Computed values

We ran PBEsol + Boltzmann transport with a constant mean free path on cubic Cu4Al (P213, #198) (relaxed using the r2SCAN functional) (remark: the same calculation in r2SCAN missed its lab check; the mean Hall coefficient's sign depends on the scattering that is assumed) and found that its ordinary RH at 295 K (low-field limit, negative if electron-like) is 2.99 ×10⁻¹⁰ m³/C.
We ran RPBE on r²SCAN+rVV10 geometries on Ca (single atom) / free-standing pristine 1L 1H-MoTe2 (remark: the same calculation in r2SCAN+rVV10 missed its lab check) and found that its binding energy at the most stable site, relative to the free atom (positive = bound) is 0.46 eV and its ΔETS for atom permeation, referenced to the gas-phase atom is 1.61 eV.
When F_O in an amorphous-Al2O3 stack with TaN(001) electrodes on both sides (2.0 Å from the outermost electrode layer at interface 1, site with 2 Al + 1 Ta nearest neighbours, areal density 8.0×10¹³ cm⁻²) is calculated with r2SCAN (remark: one site in one model; not checked against measurements), the E_f at the electrode's EF (F2 and O2 molecule references) is 0.80 eV.
When NH2 adsorbed on Al/Rh-terminated RhAl(110) is calculated with RPBE//rev-vdW-DF2 (remark: the same calculation in rev-vdW-DF2 missed its lab check), the formation energy with NH3(g) and H2(g) as reference states is -0.01 eV.
We ran HSE06 on interstitial H near the interface of ZrO2/SiO2 on Si(001) (6.5 Å into the Si from interface 1, the upper (001) face of Si against SiO2, bonded to 2 Si at charge +1, bonded to 1 Si at charge -1) (remark: one site in one model; a metastable level; this method missed its lab check) and found that its 0/-1 trap level above the silicon valence band edge is 0.68 eV, its trap depth below the Si conduction band, 0/-1 transition is 0.45 eV, its 0/-1 trap level above the valence band edge of amorphous SiO2 is 4.66 eV, its trap level (0/-1) below EC of a-SiO2 is 2.81 eV, its 0/-1 trap level above the valence band edge of amorphous ZrO2 is 3.78 eV and its trap level (0/-1) below EC of a-ZrO2 is 1.28 eV.
When the reaction cyclo[CH2CH2CH2CH2CH]* → cyclo[CH2CH2CH2CHCH]* + H* on N-terminated ε-TaN(10-11) is calculated with rev-vdW-DF2 (remark: not checked against measurements), the reaction energy for separately adsorbed reactants and products is -0.78 eV.
When the reaction Ru(dmbd)(CO)3 → C9H9O3Ru* + H* (by C-H scission; Ru(dmbd)(CO)3 = tricarbonyl(2,3-dimethylbutadiene)ruthenium) at a full inhibitor layer of butylphosphonic acid (bound by BuPO3H2 → PC4H10O3* + ½ H2; 5.7 per nm²) on bare Ru(0001) (1.57 nm² cell) is calculated with r²SCAN+rVV10 (remark: not checked against measurements; a structure isn't fully relaxed; a surface atom is drawn up, over an unknown barrier; from a constrained structure, not a true saddle; the reference layer relaxed to a lower form), the transition-state energy referenced to the reactants at infinite separation is 7.82 eV, the reaction barrier from the adsorbed state is 8.31 eV and the increase in TS energy caused by the inhibitor, relative to the uninhibited surface, each at its best site is 11.67 eV.
We ran LDA on perovskite NaTaO3 ((001) film at +1% biaxial strain, space group P21/m, pseudocubic axes a ≤ b, single domain at 0 K and fixed strain) (remark: the same calculation in r2SCAN+rVV10 missed its lab check; the soft mode is very sensitive to the pseudopotentials) and found that its avg. static dielectric constant κ is 193, its static relative permittivity along the film normal is 88.0, its static εr (E ∥ a) is 215, its static permittivity εb is 276 and its static dielectric constant along c is 88.4.